DFT results

| Compound | Symmetry | Case | Method | E_form [eV] |
|---|---|---|---|---|
| HfZr3O8 | Amm2 | neutral Zr vacancy (site 2 of 2), 24-atom cell, from the pure elements | DFT-PBEsol | 16.88 |
| half-Heusler ScNiSb | F4̄3m | neutral Vac_Sc defect, 24-atom supercell, referenced to the pure elements | DFT-r2SCAN | 4.02 |